Task: estimate the r2SCAN+rVV10 result for t-phase HfO2 (space group P42/nmc) with 6.25 cation% Y and 6.25 cation% Nb (zero pressure, one Hf28Y2Nb2O64 SQS) (remark: the tetragonal cell is distorted, and is tetragonal only on average; the cell is held, and may deform if free).
Answer: mean Born dynamical charge of Y 4.00 e, mean Born dynamical charge of Hf 5.28 e, mean Born dynamical charge of Nb 6.00 e and mean Born dynamical charge of O -2.62 e

Task: estimate the HSE06 + Boltzmann transport with a constant relaxation time result for Ni2LiP2 (space group I4/mmm, tetragonal) (structure optimized with r2SCAN) (remark: the same calculation in r2SCAN missed its lab check on Hall coefficients for a constant mean free path; a component's sign depends on the scattering that is assumed).
Answer: 295 K ordinary Hall coeff. (low field, B along a, − for electrons, + for holes) -1.28 ×10⁻¹⁰ m³/C, ordinary weak-field Hall coefficient at 295 K with the field along the c axis (negative for electron-like carriers) -0.056 ×10⁻¹⁰ m³/C and ordinary Hall coefficient R0 in the weak-field limit at 295 K, averaged over directions (negative for electron-like carriers) -0.873 ×10⁻¹⁰ m³/C

Q: What does optB88-vdW//r2SCAN+rVV10 give for MoCl5 adsorbed on a full inhibitor layer of aniline (bound by aniline → C6H6N* + ½ H2; 2.0 per nm²) on clean Co(0001) surface (1.47 nm² supercell) (remark: not checked against measurements; the inhibitors move aside, over an unknown barrier)?
A: The E_ads of the molecule (negative = bound) is -3.27 eV.

Q: What does r2SCAN+rVV10 give for neodymium on the lithium sublattice at the 180-degree (11-20) domain wall in R3c-phase LiNbO3 (Y-type wall, q = +2, defect at (0.25, 0.25, 0.25) in the rhombohedral cell of the paraelectric parent, 82 Å² of wall per defect) (remark: not checked against measurements; uncorrected for its images' field, which can attract the wall)?
A: The Eb to the domain wall (positive if attractive) is 0.094 eV and the absolute energy difference between the two domains is 0.000 eV.

Q: What does a collision-limit estimate on ωB97M(2)//PBE0-D3(BJ) give for the gas-phase reaction ZrCl3(NEtMe) → ZrCl2(NEtMe) + Cl (remark: not checked against measurements)?
A: The maximum possible log10 k∞ at 200 °C, k∞ in s⁻¹ is -37.1, the maximum possible log10 k∞ at 300 °C, k∞ in s⁻¹ is -27.7 and the maximum possible log10 k∞ at 400 °C, k∞ in s⁻¹ is -21.1.

Q: What does ωB97X-D3(BJ) give for the gas-phase reaction WF6 + SiF(OH)(OSiH3)2 → W(OSiF(OSiH3)2)F5 + HF (second reactant: a molecular model of a silanol beside a fluoride; surface modeled: silica)?
A: The ΔS‡(298 K, 1 bar) relative to separated reactants on the singlet surface is -202.2 J/(mol K) and the ΔZPE‡ (singlet, relative to separated reactants) is 0.1 kJ mol⁻¹.

Task: estimate the DFT-PBEsol result for an Y dopant on an Al site in AlN (charge state q = 0).
Answer: smallest eigenvalue of the on-site force-constant matrix of Y 19.3 eV/Å², middle eigenvalue of the on-site force-constant matrix of Y 23.8 eV/Å² and on-site force constant of Y along the stiffest direction 23.8 eV/Å²

Q: What does r2SCAN on HSE06 geometries give for the C self-interstitial in 4H-SiC (4H polytype, charge 0, spin 1, about Cs symmetry, nucleus: C with 1 C at 1.36 Å and 2 Si at 1.78 Å, part of the defect, 1.36 Å from the atom with the most spin) (remark: in a test radical the isotropic part was over 25% off the all-electron value)?
A: The A_iso(¹³C) is 36.9 MHz and the anisotropic ¹³C HFC A_aniso (A∥ = A_iso + 2A_aniso) is 25.7 MHz.

Task: estimate the rev-vdW-DF2 with HSE06 band edges result for interstitial Mo in wurtzite GaN (space group P63mc) (with the pure elements as reservoirs) (remark: a lower state may be missing; not checked against measurements).
Answer: formation energy for EF in the middle of the band gap 7.50 eV and defect charge state q (EF at midgap) 2 e

Q: What does ωB97M-V/SMD//B3LYP-D4 give for the fourth transition state in the aqueous oxidation of the Si-Si bond of SiF3-SiH3 (a cluster model of silicon) by HO2⁻ (3 further explicit waters, etchant at 1 mol/L, multistep oxidation; at this point: Si-O breaks)?
A: The Si-Si WBO (bond to leaving group) is 0.84, the intrinsic atomic orbital (IAO) charge on the Si center is 1.64 e and the IAO partial charge of the leaving silicon atom is 0.28 e.

Q: What does r2SCAN+rVV10//rev-vdW-DF2 give for the elementary step NH2* + O* → NH* + OH* on Ir(211) (remark: the same calculation in rev-vdW-DF2 missed its lab check; the barrier may be too low, as DFT didn't follow the whole path; a much lower path may exist)?
A: The activation energy Ea (reference: reactants adsorbed separately) is 1.85 eV.

Q: What does B2GP-PLYP-D3(BJ)//ωB97X-D3(BJ) give for the gas-phase dissociative electron attachment e⁻ + SiH2Me → SiH2 + CH3⁻ (remark: not checked against measurements)?
A: The thermodynamic energy threshold E_thr at 0 K is 2.83 eV.

Task: estimate the DFT-HSE06 result for V_O + 2 H near the a-Al2O3/a-SiO2 interface (1.2 angstroms inside the Al2O3 (amorphous) from interface 1) (remark: one site in one model; a metastable level; the defect moves or rebonds away from this site; a nearby site is lower; a lower state of another sort isn't counted; this method missed its lab check).
Answer: +1/0 CTL referenced to the VBM of amorphous Al2O3 1.61 eV

Q: What does DFT-r2SCAN give for a Zn atom (with a share of the trapped electrons; neighbours O at 1.89 and 1.94 Å; nearest metal Ga at 2.54 Å; 1.62 Å from the defect) at an O vacancy (charge 0; the missing O was bonded to 2 Ga and 1 Zn; nearest metals Zn at 1.6 Å, Ga at 1.8 Å, Ga at 1.8 Å, Zn at 3.2 Å and In at 3.4 Å) in a-InGaZnO4 (cooling rate 270 K/ps) (remark: a learned potential made the glass)?
A: The increase in s-electron count within the atomic sphere relative to the same atom without the defect is 0.05.

Q: What does DD-PBE0 on HSE06 geometries give for an interstitial Pt atom in Si (charge +1, spin 1/2, about C2h symmetry, nucleus: Si with 4 Si at 2.32 to 2.36 Å, 2.32 Å from the atom with the most spin, mean of 2 alike) (remark: probably depends on the cell's size; the isotropic part lacks core polarization)?
A: The Si-29 contact hyperfine constant is 3.38 MHz and the b(²⁹Si) (A∥ = a + 2b) is -0.79 MHz.

Q: What does PW6B95-D3(BJ)//ωB97X-D3(BJ) give for the RhCl3···SiCl3 pre-reaction complex for gas-phase abstraction leading to RhCl2 + SiCl4 (multiplicity = 2) (remark: not checked against measurements; a ground state's spin is unsure)?
A: The enthalpy minus the summed enthalpies of the isolated reactants, all at 298 K is -261.6 kJ mol⁻¹.

Task: estimate the r2SCAN+rVV10 result for the reaction SnH4(g) → SnH3* + H* (dissociative adsorption) at the two atoms of one dimer (bare Ge and bare Ge) on Si(001)-(2×1):H surface, apart from the reacting sites (2.36 nm² surface cell) (remark: this method missed its lab check on barriers).
Answer: activation barrier from the adsorbed state 0.12 eV, apparent activation energy (TS relative to the separated reactants) -0.39 eV and barrier for the reverse reaction 1.81 eV

Task: estimate the HSE06+D3(BJ)//r2SCAN+rVV10 result for a single Rh adatom on α-cristobalite SiO2(101) with 4.9 Si-H per nm² (adsorbate–surface reactions permitted) (remark: the same calculation in r2SCAN+rVV10 missed its lab check; it reacts with the surface, and a lower structure may well be missing).
Answer: adatom adsorption energy vs. free atom, sign chosen so that positive means bound 2.27 eV

Q: What does DFT-r2SCAN give for substitutional N at the O site in a-InGaZnO with In:Ga:Zn = 3:1:1 (on O site, pre-defect bond distances 2.00 Å to Ga and 2.19/2.32/2.34 Å to In) (remark: a learned potential made the glass; not checked against measurements, and a related check on crystals missed; one site in one model)?
A: The incorporation energy of ½N2 into the O vacancy (initial charge 0, final charge -1, Fermi energy at the CBM, negative if exothermic) is -0.11 eV and the incorporation energy of ½N2 into the O vacancy (initial charge +2, final charge -1, Fermi energy at the CBM, negative if exothermic) is 0.95 eV.

Task: estimate the rev-vdW-DF2 result for the reaction Mo((CH3)3CNH)((CH3)3CN)(NH3)* → Mo((CH3)3CNH)((CH3)3CN)(NH2)* + H* on Mo/N-terminated β-Mo2N(001) (remark: this method missed its lab check; the program warned about an electronic state; the barrier may be too low, as DFT didn't follow the whole path).
Answer: forward barrier Ea,fwd, referenced to the adsorbed reactant 0.78 eV

Task: estimate the scalar-relativistic r2SCAN result for a free pair of neutral boron and neon atoms (lowest state found, E(AB) − E(A) − E(B)) (remark: not checked against measurements).
Answer: potential energy of interaction with the atoms 0.25 Å apart 793.5 eV, potential energy of interaction with the atoms 0.3 Å apart 556.1 eV, potential energy of interaction with the atoms 0.35 Å apart 409.4 eV, potential energy of interaction with the atoms 0.4 Å apart 300.8 eV, potential energy of interaction with the atoms 0.45 Å apart 220.4 eV and potential energy of interaction with the atoms 0.5 Å apart 161.5 eV

Task: estimate the ωB97M-V//r2SCAN+rVV10 result for the reaction O-H* + SiH3(NSi2H6) → O-SiH3* + disilazane (first ligand exchange) on hydroxylated α-Al2O3(0001) surface (15.3 bridging OH nm⁻²) (1.37 nm² surface cell) (remark: r2SCAN+rVV10 missed its lab check on barriers).
Answer: activation barrier from the adsorbed state 1.02 eV, apparent activation energy (TS relative to the separated reactants) 0.37 eV, Ea,rev (from adsorbed products) 1.66 eV and overall energy barrier including desorption (largest rise from any state to a later one) 1.02 eV

Task: estimate the DD-PBE0 result for O interstitial in amorphous In-Ga-O (In:Ga = 1:5) (at a site where it rests at charge 0 as a peroxide ion, with O bonded to Ga at 1.88 Å, In at 2.13 Å, and O bonded to Ga at 1.86 Å) (remark: a learned potential made the glass; not checked against measurements, and a related check on crystals missed; a single hole may be bound too weakly; one site in one model).
Answer: acceptor level (0/-1) below Ec 1.41 eV and acceptor level (0/-1) above Ev 2.91 eV

Q: What does rev-vdW-DF2 give for Al(CH2CHCH2)(CH3)2(ads) on IrAl(110) with Al/Ir termination (remark: this method missed its lab check; some starts fell apart, so it may be short-lived)?
A: The Ead (negative = bound) is -2.82 eV and the E_form (ref. Al(s), CH4(g), H2(g)) is 1.79 eV.

Task: estimate the DFT-HSE06 result for a vacant Si site near the boundary between HfO2 and a Si(001) substrate (Si side of interface 1 (upper Si(001) face adjoining HfO2), depth 8.5 Å, site with 4 Si neighbors) (remark: one site in one model; the defect moves or rebonds away from this site; not converged with the cell's size; this method missed its lab check).
Answer: effective correlation energy U for defect charge q = 0 0.36 eV and effective correlation energy U for defect charge q = -1 0.40 eV

Task: estimate the rev-vdW-DF2 result for atomic Ta adsorbed on Si-terminated TaSi2(10-12).
Answer: shortest Ta-Si distance (adsorbate Ta, surface Si) 2.44 Å and shortest tantalum-tantalum bond from adsorbate to surface 3.00 Å

Q: What does r2SCAN+rVV10 give for NiCp2 adsorbed on bare TiN(100) (coverage 0.86 per nm², intact) (remark: at best metastable, as a reacted form is lower in r2SCAN+rVV10)?
A: The shortest adsorbate–surface C–Ti distance is 2.89 Å and the largest Ni-C bond length change, adsorbed minus free molecule is 0.050 Å.

Q: What does HSE06 on r2SCAN geometries give for a Zn atom (bonded to 4 O; 2.48 Å from the defect) at interstitial H (charge +1; as a hydroxyl; nearest metals Zn at 2.5 Å, In at 2.5 Å, Ga at 2.6 Å, Zn at 2.7 Å and Zn at 3.0 Å) in non-crystalline In–Ga–Zn oxide with [In]:[Ga]:[Zn] = 5:1:6 (remark: such values missed their lab check; a learned potential made the glass; includes a lasting rearrangement of the glass)?
A: The ⁶⁷Zn quadrupole coupling C_Q (eQV_zz/h) is 24.5 MHz.

Task: estimate the HSE06 on r2SCAN+rVV10 geometries result for wurtzite GaN alloyed with Mg and Nb at 33.3% and 16.7% of the cation sites, respectively (zero stress, one Ga24Mg16Nb8N48 SQS supercell, coherent switching path through the planar layered-hexagonal structure) (remark: not checked against measurements).
Answer: transition-state energy for polarization switching, relative to the initial polar state 127.1 meV per formula unit

Q: What does rev-vdW-DF2//r2SCAN+rVV10 give for the reaction Mo(CO)6 → Mo(CO)5* + CO* at a full inhibitor layer of thiophene (bound by thiophene → C4H4S*; 2.7 per nm²) on bare W(110) (1.48 nm² cell) (remark: not checked against measurements; other bonds change too)?
A: The reaction energy from the separated reactants to the adsorbed products is -2.62 eV.

Q: What does ωB97M(2)//PBE0-D3(BJ) give for the gas-phase reaction Rh(acac)(cod) → Rh(CH3)(cod) + CH3C(O)CHCO (acac: acetylacetonate, cod: 1,5-cyclooctadiene) (remark: the same calculation in ωB97M-V missed its lab check on main-group barriers; the saddle lies below the separated products; a bond opens before this saddle, over an unknown barrier)?
A: The activation enthalpy of an individual reaction step at 298 K is 174.5 kJ mol⁻¹.

Q: What does RPBE//rev-vdW-DF2 give for RuCl(CO)2(ads) on Ru(0001) (remark: the same calculation in rev-vdW-DF2 missed its lab check)?
A: The formation energy (reference states: Ru(s), CH4(g), H2O(g), HCl(g), H2(g)) is 2.77 eV.